GGA-PBE predicts that CsCl-type PdCa has a density of 5.50 g/cm³, an energy above competing phases of -10 meV/atom, a cohesive energy of 3.47 eV/atom and a states at Fermi level of 0.37 per eV per atom.
r²SCAN gives La3Fe2Ti2O12 [R3] a net magnetic moment of 0.00 μB per atom.
GGA-PBE gives Co3FeZr2 [R-3m] a largest atomic moment of 1.95 μB, a magnetisation of 0.42 T, a size of the spin polarisation at Fermi level of 33 % and a lead of parallel spins over the best other order of 8 meV per magnetic atom.
GGA-PBE predicts that GaMn3H [P4mm] has a volume of 10.5 Å³ per atom.
r2SCAN+U predicts that CrCaNaF6 [P6322] has a density of 3.13 g/cm³ and an energy above competing phases of 21 meV/atom.
r²SCAN gives γ-CuI [F-43m] a formation energy of -0.19 eV per atom. As measured, it has a formation enthalpy of -67.8 kJ/mol (marshite, 298 K).
LAK predicts that MgCa2P2 [Ibam] has a formation energy of -1.16 eV per atom.
an independent-particle absorption spectrum (r2SCAN+D4, shifted to HSE06's gap) gives AcTeBr [Pnma] (gap: HSE06, wavelength: 589, thickness: 500) a calculated height of the onset of absorption above the band gap of 0.84 eV, a spread of the onset of absorption between polarisations of 0.71 eV, an absorption coefficient at 589 nm of 0.08 per μm, a limiting solar efficiency of a film 500 nm thick of 9.0 %, a refractive index at 589 nm of 2.75 and a birefringence at 589 nm of 0.120.
rev-vdW-DF2 predicts that BiAsSe3 [R3m] has a net magnetic moment of 0.00 μB per atom.
r²SCAN gives Ca2BC2N2(CN) [Cm] a volume of 15.6 Å³ per atom.
GGA-PBE gives Ba5Pb3O [I4/mcm] a largest atomic moment of 0.16 μB, a magnetisation of 0.03 T, a size of the spin polarisation at Fermi level of 15 % and a lead of parallel spins over the best other order of 4 meV per magnetic atom.
r²SCAN gives Mn2PrNaO6 [Imm2] (remark: 4f moments left out) a net magnetic moment of 0.00 μB per atom.
r2SCAN+rVV10 gives AcSn2Br7 [P21/m] a volume of 31.6 Å³ per atom.
PBEsol against the same mixture predicts that ZnCu2O4 [Fd-3m] (compare: mixture) has an energy in PBEsol above the mixture of its competing phases of 75 meV per atom.
r2SCAN+rVV10 predicts that AlZnS2Br [P3m1] has a net magnetic moment of 0.00 μB per atom.
r²SCAN predicts that PrLaN2 [P3m1] has a volume of 21.3 Å³ per atom.
r²SCAN predicts that Ti2PbCaO6 [I4mm] has a density of 5.85 g/cm³, an energy above competing phases of 36 meV/atom and a cohesive energy of 6.09 eV/atom.
PBE+U gives HTT NiLa2O4 a net magnetic moment of 0.00 μB per atom.
G0W0 with spin-orbit coupling gives LuTlS2 [R-3m] a calculated band gap of 1.94 eV.
r²SCAN predicts that Fe3Cu5S6Cl2 [P63mc] has a largest atomic moment of 3.35 μB, a magnetisation of 0.00 T and a lead of parallel spins over the best other order of -407 meV per magnetic atom.
r²SCAN predicts that IrCuS3 [P3m1] has a formation energy of -0.41 eV per atom.
r²SCAN gives Lu2MgB4O10 [P21/c] a density of 6.43 g/cm³, an energy above competing phases of -8 meV/atom and a cohesive energy of 6.84 eV/atom.
G0W0 from HSE06 predicts that cubic perovskite CoRbF3 has a least direct gap within one spin by G0W0 from HSE06 of 7.87 eV, a splitting of the conduction edge between the spins by G0W0 from HSE06 of 0.00 eV, a band gap by G0W0 from HSE06 of 7.83 eV and a splitting of the valence edge between the spins by G0W0 from HSE06 of 0.00 eV.
PBE against the same mixture gives Au6SeS3 [P1] (compare: mixture) an energy in PBE above the mixture of its competing phases of 27 meV per atom.
r²SCAN predicts that Fe2CdAg2S5 [Cc] has a density of 4.57 g/cm³, an energy above competing phases of 30 meV/atom and a cohesive energy of 3.58 eV/atom.
GGA-PBEsol gives AuMg3 [P63/mmc] a density of 5.63 g/cm³ and a states at Fermi level of 0.29 per eV per atom.
GGA-PBE predicts that SmRhO3 [Pnma] has a formation energy of -2.10 eV per atom.
r2SCAN+rVV10 predicts that Ca3AsN [Pnma] has a density of 3.29 g/cm³, an energy above competing phases of -139 meV/atom and a cohesive energy of 4.23 eV/atom.
r2SCAN+rVV10 predicts that Cs2Hg3Ge2Te8 [C2] has a formation energy of -0.39 eV per atom.
HSE gives CuSr2O2F2 [I4/mmm] a calculated least direct gap of 3.24 eV and a density of 5.08 g/cm³.
r²SCAN predicts that Pt6Sb [P4/mmm] has a net magnetic moment of 0.00 μB per atom.
r²SCAN predicts that BeB2C2 [Imm2] has a density of 2.31 g/cm³ and a cohesive energy of 6.39 eV/atom.